DFT results

Task: estimate the LAK on r2SCAN geometries result for an O atom (bonded to 4 In; 3.83 Å from the defect) at an O vacancy (charge 0; the missing O was bonded to 3 In and 1 Zn; nearest metals Zn at 1.9 Å, In at 2.1 Å, In at 2.2 Å, In at 2.7 Å and Zn at 3.3 Å) in amorphous In-Zn oxide (In:Zn = 1:1) (remark: such values missed their lab check; a learned potential made the glass; the structure isn't a minimum in HSE06; it may ionize in a larger cell).
Answer: ¹⁷O quadrupolar coupling constant C_Q -1.71 MHz

Task: estimate the r2SCAN+rVV10//rev-vdW-DF2 result for Mo(cyclo[C(CHCH$_3$)CHCHCHCHCH]) on the Mo(321) surface (remark: the same calculation in rev-vdW-DF2 missed its lab check).
Answer: E$_{form}$ (ref. Mo(s), CH$_4$(g), H$_2$(g)) 6.22 eV

Task: estimate the PBE0-D3(BJ)//ωB97X-D3(BJ) result for the gas-phase dissociative ionization e⁻ + HfCp2Me2 → HfCpMe2 + Cp⁺ + 2 e⁻ (remark: not checked against measurements).
Answer: thermodynamic energy threshold E$_{thr}$ at 0 K 12.60 eV

Task: estimate the B2GP-PLYP-D3(BJ)//ωB97X-D3(BJ) result for gaseous MnCl(CO)2⁻ (quartet, anion of: dicarbonylchloromanganese) (remark: the doublet is spin-contaminated, so the true gap may differ much; a ground state's spin is unsure).
Answer: doublet–quartet electronic energy gap (E$_D$ − E$_Q$) -0.03 eV